A (100)-oriented surface of tetragonal InMg2NaSe4 [I-42m, No. 121] (film 15.6 angstroms in thickness) was studied in DFT-HSE06, where its theoretical direct gap Eg,dir equals 2.106 eV.